Computed values

ωB97X-D3(BJ) predicts that gaseous Mo(CO)5(PH3)⁻ (doublet, in loosely held pieces, anion of: pentacarbonyl(phosphine)molybdenum) has a shortest molybdenum–carbon distance of 1.939 Å and a d(Mo–P) of 3.989 Å.